* Al(iPr-amd)I2 adsorbed on Al/Cu-terminated η2-CuAl(001) (axes b < c < a), iPr-amd: N,N'-diisopropylacetamidinate: detailed balance with unit sticking on r2SCAN+rVV10//rev-vdW-DF2 (remark: the same calculation in rev-vdW-DF2 missed its lab check on binding energies; some starts fell apart, so it may be short-lived) lg(k_des/s⁻¹) at T = 200 °C -1.4, lg(k_des/s⁻¹) at T = 300 °C 2.3, lg(k_des/s⁻¹) at T = 400 °C 4.8
* Al(CH3CH(CH2)CH3)2Cl/RuAl(110) (Al/Ru termination): detailed balance with unit sticking on optB88-vdW//rev-vdW-DF2 (remark: the same calculation in rev-vdW-DF2 missed its lab check on binding energies) lg(k_des/s⁻¹) at T = 200 °C -7.9, lg(k_des/s⁻¹) at T = 300 °C -3.1, lg(k_des/s⁻¹) at T = 400 °C 0.3
* Al(CH3CH(CH2)CH3)Cl2 adsorbed on Al-terminated D023-ZrAl3(110): detailed balance with unit sticking on r2SCAN+rVV10//rev-vdW-DF2 (remark: the same calculation in rev-vdW-DF2 missed its lab check on binding energies) lg(k_des/s⁻¹) at T = 200 °C -4.6, lg(k_des/s⁻¹) at T = 300 °C -0.7, lg(k_des/s⁻¹) at T = 400 °C 2.0